Computed values

methyl-functionalized amorphous SiO2 (model of SiOCH) with 2.8 Si-CH3/nm² and 1.4 OH/nm², (dimethylamino)trimethylsilane adsorbed, 1.45 nm² supercell, gas pressure 10 Pa by transition-state theory on rev-vdW-DF2//r2SCAN+rVV10 (remark: not checked against measurements; one patch of a glass that a learned potential made; the slab may have a lower form) → log10 of the fractional coverage of physisorbed or chemisorbed intact molecules in equilibrium with the gas at 250 °C, not counting reactions -7.2
bare Ru(0001), H2O adsorbed on a full inhibitor layer of ethanethiol (bound by EtSH → C2H5S* + ½ H2; 6.3 per nm²), 1.57 nm² cell, gas at 10 Pa by transition-state theory on r2SCAN+rVV10 (remark: this method missed its lab check on layers' densities and losses) → log10 of the fractional coverage of physisorbed or chemisorbed intact molecules in equilibrium with the gas at 250 °C, not counting reactions -9.9
clean W(110), tetrakis(dimethylamido)hafnium adsorbed on a full inhibitor layer of 1,2-ethanedithiol (bound by ethanedithiol → C2H4* + 2 S* + H2; 2.0 per nm²), less one molecule per cell,, 1.48 nm² supercell, gas pressure 10 Pa by transition-state theory on optB88-vdW//r2SCAN+rVV10 (remark: not checked against measurements; with estimated vibrations) → log10 of the fractional coverage of physisorbed or chemisorbed intact molecules in equilibrium with the gas at 250 °C, not counting reactions -4.9
amorphous Si3N4 with 4.3 NH2 and 4.3 NH per nm², tetraisopropoxohafnium adsorbed on a full inhibitor layer of acetic acid (bound by AcOH + NH2* → C2H3O2* + NH3; 4.3 per nm²), less one molecule per cell,, 1.16 nm² cell, gas at 10 Pa by transition-state theory on r2SCAN+rVV10 (remark: not checked against measurements; crowded by its periodic images; one patch of a glass that a learned potential made; the slab has a lower form; with estimated vibrations) → log10 of the fractional coverage of physisorbed or chemisorbed intact molecules in equilibrium with the gas at 250 °C, not counting reactions -6.0
clean Cu(111), (cyclopentadienyl)tris(dimethylamido)hafnium adsorbed on a full inhibitor layer of 1-octanethiol (bound by OctSH → C8H17S* + ½ H2; 6.1 per nm²), less one molecule per cell,, 1.48 nm² supercell, gas pressure 10 Pa by transition-state theory on r2SCAN+rVV10 (remark: not checked against measurements; with estimated vibrations) → log10 of the fractional coverage of physisorbed or chemisorbed intact molecules in equilibrium with the gas at 250 °C, not counting reactions -10.6